Formula & Case & Method & Remark & Surface-normal KE of Cu (t = 126.94 fs) [eV] & Surface-normal KE of Cu (t = 162.9 fs) [eV] \\
\hline
initially bare Cu(111), then modified (added F: 4.6 per nm²) & recoil ejection of Cu from the surface, kick along the outward normal to the Cu atom, which has 9 Cu-Cu and 1 Cu-F bonds to the surface and lies 1.45 Å below the highest atom, 0.66 nm² cell at 0 K, one trajectory after a recoil of 5.57 eV & r²SCAN molecular dynamics & may be off, as the trajectory didn't conserve energy well & 0.83 & 0.56 \\